DFT results

When Ta5Nb4 (I4/mmm) (+3% uniaxial strain along [001], other dimensions held) is calculated with DFT-r2SCAN, the density of states within about 0.2 eV of the Fermi level is 1.392 states/eV per atom, the energy relative to the unstrained cell is 12.60 meV/atom and the uniaxial stress, positive in tension is 7.490 GPa.

We ran MVS on monoclinic AlHfZr4N6 (#12) ((001) biaxial strain, ε = +0.5%) and found that its density of states within about 0.4 eV of the Fermi level is 0.249 states/eV per atom.

We ran r2SCAN+D3(BJ) on orthorhombic SbSe (#44) ((010) biaxial strain, ε = -1.5%) and found that its volume is 28.3 Å³/atom.

When trigonal Ru2PbS6 (#162) (pressure: 4 GPa) is calculated with DFT-r2SCAN, the calculated band gap is 0.00 eV.

We ran B3LYP on Rb2KAg3Sb2 (R-3m) and found that its calculated band gap is 2.26 eV.

We ran DFT-r2SCAN on rhombohedral BaP2HfO6 (#148) and found that its formation energy is -2.85 eV/atom.

We ran r2SCAN-L on tetragonal CrLaCl2F4 (#139) (FM spin arrangement) and found that its magnetic moment is 0.38 μB/atom.

We ran DFT-r2SCAN on ScZnGaO4 (R3m) (+1.2% biaxial strain in the (0001) plane) and found that its energy relative to the unstrained cell is 2.931 meV/atom and its mean in-plane stress, positive in tension is 3.540 GPa.